First-principles data

[HSE] rhombohedral BaTiO3 [#160]: calculated E_g^dir = 4.33 eV [lab value: BaTiO3 (tetragonal, P4mm): smallest direct gap 3.05 eV (single crystal, 298 K, from k^2 extrapolation, optical absorption edge)]
[HSE] Cu2MgSiSe4 [#82]: calculated E_g^dir = 2.20 eV, volumetric mass density = 4.61 g/cm3, ΔE vs. competing phases = 11 meV atom⁻¹ [lab value: Cu2MgSiSe4 (orthorhombic, Pmn21): density 4.676 g/cm³ (single crystal, calculated from X-ray cell)]
[HSE06+D3] ordered Zn2SeI1.5Br0.5 [#5]: calculated E_g^dir = 3.08 eV, volumetric mass density = 5.09 g/cm3
[r²SCAN] RbBe2F5 [#155]: calculated E_g^dir = 7.99 eV
[r²SCAN] NaNbS2 [P63/mmc]: calculated E_g^dir = 1.53 eV
[HSE] Zn4AlPS4 [#82]: calculated E_g^dir = 3.21 eV
[r2SCAN+U] Li3MoF6 [#165]: calculated E_g^dir = 5.05 eV
[HSE] CsClO3 [#160]: calculated E_g^dir = 6.98 eV
[HSE] MgCuSn3P5 [C2]: calculated E_g^dir = 1.04 eV, calculated band gap including spin-orbit coupling = 1.04 eV
[HSE] OsGe2 [#12]: calculated E_g^dir = 0.77 eV
[HSE] CdIr2Te4 [#227]: calculated E_g^dir = 1.39 eV
[r²SCAN] Cs4UO5 [#79]: calculated E_g^dir = 2.34 eV
[HSE] RbPbBr3 [#127]: calculated E_g^dir = 2.45 eV
[HSE] Ge(NH2)2 [P21]: calculated E_g^dir = 3.95 eV
[HSE] TlBiF4 [#123]: calculated E_g^dir = 5.03 eV
[HSE] La3O4Cl [P4/mmm]: calculated E_g^dir = 4.22 eV